- Cr0.5Ti0.5B2 (space group P6/mmm), random alloy: r2SCAN mean absolute spin magnetic moment within Cr atomic spheres 1.87 μB
- ferroelectric orthorhombic hafnium dioxide, Sr substitutional on Hf adjacent to a Zr substitutional on Hf (SrHf–ZrHf): HSE06 (remark: the host may rearrange around Sr_Hf–Zr_Hf(+2); the host may rearrange around Sr_Hf–Zr_Hf(+1)) (+2/+1) defect level above the top of the valence band 0.56 eV, (+2/+1) defect level below the bottom of the conduction band 5.52 eV
- NaNO (space group P2₁/c, #14), C substitutional on O (CO), site multiplicity 4, Wyckoff letter e, coordinates 0.27 0.55 0.18: r²SCAN with HSE06 band edges (+2/+1) defect level above the top of the valence band 0.30 eV, (+2/+1) defect level below the bottom of the conduction band 4.59 eV, (+1/0) defect level above the top of the valence band 1.34 eV, (+1/0) defect level below the bottom of the conduction band 3.56 eV, (0/-1) defect level above the top of the valence band 3.77 eV, (0/-1) defect level below the bottom of the conduction band 1.13 eV
- LiBa2ReN4 (space group P21/m), (100) surface, ending in 2 N over Ba, from the bulk band edges: r2SCAN E_vac − E_CBM 2.3 eV
- Bi₄Te₂.₂₅Se₀.₇₅ (space group R3̄m, #166), disordered solid solution: HSE06 calculated bandgap 0.0 eV
- Sr₆FeIr₂O₁₂ (space group C2/m, #12), (110) face, terminated by a half layer of O over Sr, O and FeO and, on the other side, terminated by a half layer of O over Sr, O, IrO, O, Sr, O, Sr, O and IrO: r2SCAN surface energy averaged over both terminations 1.08 J m-2, mean direction-averaged surface stress (tensile positive) 1.2 N/m
- CaGa2As2 (space group R-3m), Sn on As's site: HSE06 (0/-1) defect level above the top of the valence band 0.00 eV, (0/-1) defect level below the bottom of the conduction band 0.40 eV
- Pd7Ga3 (space group C2/m), neutral Pd vacancy, site 4i at 0.21 0 0.64, Pd-rich: r2SCAN unrelaxed formation energy E_f 1.44 eV, ΔM_tot 0.0 μB